DFT results

compound, system, theory, remark, result
amorphous SiO2 surface with an OH density of 4.1 nm⁻², "pentakis(dimethylamido)tantalum adsorbed, surface cell area 1.45 nm²", r2SCAN+rVV10, one patch of a glass that a learned potential made; the slab has a lower form, "shortest N–H distance between the molecule and the surface (N in the molecule, H in the surface) 1.66 Å; maximum Ta-N bond elongation upon adsorption 6 %; net Bader charge on the adsorbed molecule 0.17 e"
amorphous phase of Si2N2O, "reaction Si-O + HCl → Si-Cl + H-O of one molecule with one Si-O bond, single site chosen for a low-energy transition state: bond length 1.63 Å, Si under attack with 3 O and 1 N neighbors, departing O with 2 Si neighbors and a bond angle of 122°", rev-vdW-DF2 on r2SCAN+rVV10 geometries, "barely checked against measurements; a learned potential made the glass; probably about 0.2 eV too low, to judge by coupled cluster on molecules; the attacked bond doesn't fully break", transition state energy E_TS (referenced to the free gas and pristine glass) 0.82 eV; energy barrier relative to the most stable pre-reaction complex at the bond 0.81 eV
TaBr + Br⁻ channel of DEA to gaseous TaBr2, -, r2SCAN-D4//ωB97X-D3(BJ), "not checked against measurements; includes a large, rough spin-orbit shift; a ground state's spin is unsure", 0 K thermochemical limit for the reaction 1.50 eV
α-germanium, "defect pair of C on a lattice site and H at an interstitial site, M_tot = 1 μ_B at q = 0, M_tot = 0 μ_B at q = -1, metastable state at q = 0", DD-r2SCAN, "it has rearranged away from the named sites; from an extrapolated curve; such barriers missed their lab check, and real ones can be far lower", "classical electron-capture energy barrier from the crossing of the configuration-coordinate curves, initial charge 0 0.06 eV; Marcus barrier for electron capture in charge state 0 0.11 eV; classical barrier to hole trapping by the defect in charge state -1, from configuration-coordinate curves 0.02 eV; ΔE_b for h⁺ capture (Marcus), initial charge state -1 0.03 eV"